First-principles data

r²SCAN ΔSCF on r²SCAN+rVV10 geometries predicts that a surface Cu atom (bonded to 9 Cu, and to Cl of the adsorbate; level with the adsorbate-free surface's top heavy atom; one of 4 alike) beside intact adsorbed MoCl5 on bare (111)-oriented copper surface (surface coverage 1.14 nm⁻²) (remark: its lab check passed, but had no case like this; may include a change of magnetic state) has a Cu 2p3/2 core-electron binding energy (CEBE) from EF on a scale anchored to one measured line of 932.59 eV, a Cu 2p3/2 CLS relative to the substrate component of -0.21 eV and a relaxation contribution to the Cu 2p3/2 chemical shift with respect to the substrate peak of 0.14 eV.